Computed values

When Sr<sub>2</sub>SiS<sub>4</sub> (P2<sub>1</sub>/m, monoclinic) is calculated with r²SCAN, the volume per atom is 25 Å³ per atom.